Calculated properties

Formula & Symmetry & System & Theory & Remark & Result \\
\hline
Ge1 Ir1 Pd1 & P4/nmm, No. 129 & Ru-on-Ir substitution (RuIr), 1 out of 8 & PBEsol & - & density of states N(E) averaged over approximately E$_F$ ± 0.4 eV 0.720 states/eV per atom \\
Al1 Ni1 Ta4 & P4/mcc, No. 124 & - & r2SCAN+SOC & - & density of states N(E) averaged over approximately E$_F$ ± 0.4 eV 0.692 states/eV per atom \\
4Hb-TaSe$_2$ & P6$_3$/mmc, No. 194 & S-on-Se substitution (SSe) (site 2 of 2), 1 out of 32 & HSE06+D3(BJ) & doubtful: the cells may differ in a second way, such as a distortion that only some of them made, so their differences needn't come from the stated change & density of states N(E) averaged over approximately E$_F$ ± 0.4 eV 0.388 states/eV per atom \\
ordered Hf$_{2.5}$Ti$_{2.5}$Ge$_3$ & Amm2, No. 38 & neutral Hf-site vacancy (VHf) (next to 5 Ge, 5 Hf and 5 Ti), 32-atom host supercell & HISS & - & density of states N(E) averaged over approximately E$_F$ ± 0.4 eV 0.372 states/eV per atom \\
Hf1 N2 Nb1 & P$\bar{6}$m2, No. 187 & neutral Nb-on-Hf antisite defect (NbHf) (site 1 of 2), 48-atom host supercell & HSE06 & - & density of states N(E) averaged over approximately E$_F$ ± 0.4 eV 0.214 states/eV per atom \\
tetragonal Nb$_4$N$_3$ & - & Cr-on-Nb substitution (CrNb) (5-fold site), 1 out of 20 & r2SCAN & - & density of states N(E) averaged over approximately E$_F$ ± 0.4 eV 0.377 states/eV per atom; DOS spin polarization near E$_F$ -1.02 %; net μ$_{spin}$ per cell 2.239 Bohr magnetons; max. atomic spin moment m$_s$ 2.475 Bohr magnetons \\
Ag4 Ca1 Pd2 & I4/mmm, No. 139 & neutral Ag self-interstitial ($\mathrm{Ag_{i}}$), 28-atom host supercell & optPBE-vdW & - & density of states N(E) averaged over approximately E$_F$ ± 0.4 eV 0.361 states/eV per atom \\
Ca2 Fe1 Ge3 Ir4 & P$\bar{4}$m2, No. 115 & neutral Ca self-interstitial ($\mathrm{Ca_{i}}$), 30-atom host supercell & PBEsol & not the ground state & density of states N(E) averaged over approximately E$_F$ ± 0.4 eV 0.516 states/eV per atom; DOS spin polarization near E$_F$ -19.02 %; net μ$_{spin}$ per cell 7.945 Bohr magnetons; max. atomic spin moment m$_s$ 2.575 Bohr magnetons \\
Ir2AuZn3 & P2/m & - & PBEsol & doubtful: it relaxed to a cell whose proportions differ from the given one's by over 8% & density of states N(E) averaged over approximately E$_F$ ± 0.4 eV 0.233 states/eV per atom; Voigt–Reuss–Hill shear modulus 77.21 GPa; VRH-averaged elastic modulus E 205.8 GPa; Poisson's ratio (Voigt–Reuss–Hill average) 0.333; longitudinal wave velocity of the polycrystalline aggregate 4.459 km/s; isotropic aggregate V$_S$ 2.232 km/s \\
A15 Ta$_3$Au & - & Lu-on-Au substitution (LuAu), 1 out of 8 & PBEsol & - & density of states N(E) averaged over approximately E$_F$ ± 0.4 eV 1.054 states/eV per atom \\
As4 Ca2 Ni3 Pd1 & P$\bar{4}$m2, No. 115 & neutral Ca-site vacancy (VCa), 30-atom host supercell & BEEF-vdW & - & density of states N(E) averaged over approximately E$_F$ ± 0.4 eV 0.600 states/eV per atom \\
As2 Co1 La1 Ni1 & Cmme, No. 67 & P-on-As substitution (PAs) (4-fold site), 1 out of 12 & PBEsol & - & density of states N(E) averaged over approximately E$_F$ ± 0.4 eV 0.605 states/eV per atom \\
WTi2C2Si & P3m1 & Mn substituting for Ti (site 3 of 4), 1 in 16 & PBEsol & doubtful: the cells may differ in a second way, such as a distortion that only some of them made, so their differences needn't come from the stated change & density of states N(E) averaged over approximately E$_F$ ± 0.4 eV 0.420 states/eV per atom \\
Ag1 Cu4 & I4/mmm, No. 139 & Au-on-Cu substitution (AuCu) (next to 12 Cu), 1 out of 20 & PBEsol & - & density of states N(E) averaged over approximately E$_F$ ± 0.4 eV 0.278 states/eV per atom \\
TiAl3-type TaPd$_3$ & - & Fe-on-Pd substitution (FePd) (site 1 of 2), 1 out of 27 & PBEsol & - & density of states N(E) averaged over approximately E$_F$ ± 0.4 eV 0.445 states/eV per atom; DOS spin polarization near E$_F$ -14.10 %; net μ$_{spin}$ per cell 1.787 Bohr magnetons; max. atomic spin moment m$_s$ 2.019 Bohr magnetons \\
C3 Ge8 Sn3 & Cm, No. 8 & neutral C-site vacancy (VC) (site 1 of 3), 42-atom host supercell & r2SCAN & - & density of states N(E) averaged over approximately E$_F$ ± 0.4 eV 0.160 states/eV per atom \\
C2 Hf3 N5 Nb4 & Cm, No. 8 & neutral Hf-site vacancy (VHf) (site 2 of 3), 42-atom host supercell & PBEsol & - & density of states N(E) averaged over approximately E$_F$ ± 0.4 eV 0.328 states/eV per atom \\
HfNb2C2 & C2/m & Y substituting for Hf, 1 in 7 & LDA & - & density of states N(E) averaged over approximately E$_F$ ± 0.4 eV 0.365 states/eV per atom \\
B1 Ca1 Co2 P1 & I4mm, No. 107 & Mn-on-Co substitution (MnCo), 1 out of 10 & optPBE-vdW & - & density of states N(E) averaged over approximately E$_F$ ± 0.4 eV 0.483 states/eV per atom \\
Pt4PdCu7 & P-3m1 & Mn substituting for Cu (site 1 of 4), 3.57% Mn & r2SCAN & - & density of states N(E) averaged over approximately E$_F$ ± 0.4 eV 0.383 states/eV per atom; DOS spin polarization near E$_F$ -0.68 %; net μ$_{spin}$ per cell 4.466 Bohr magnetons; max. atomic spin moment m$_s$ 4.150 Bohr magnetons \\
In3 Pd2 & P$\bar{3}$m1, No. 164 & Nb-on-Pd substitution (NbPd), 5.56% Nb doping & PBEsol & - & density of states N(E) averaged over approximately E$_F$ ± 0.4 eV 0.351 states/eV per atom \\
Ag6 Pd7 & R$\bar{3}$m, No. 166 & neutral Ag-site vacancy (VAg) (16-fold site), 52-atom host supercell & TM & - & density of states N(E) averaged over approximately E$_F$ ± 0.4 eV 0.614 states/eV per atom \\
Nb4 Sn3 & I4/mmm, No. 139 & neutral Sn-on-Nb antisite defect (SnNb) (14-fold site), 35-atom host supercell & r2SCAN & - & density of states N(E) averaged over approximately E$_F$ ± 0.4 eV 0.502 states/eV per atom \\
Cr1 Cu3 Pt4 & C2/m, No. 12 & Ni-on-Cu substitution (NiCu) (next to 4 Cr and 8 Pt), 1 out of 12 & HSE06 & - & density of states N(E) averaged over approximately E$_F$ ± 0.4 eV 0.349 states/eV per atom; net μ$_{spin}$ per cell 15.68 Bohr magnetons; max. atomic spin moment m$_s$ 3.238 Bohr magnetons \\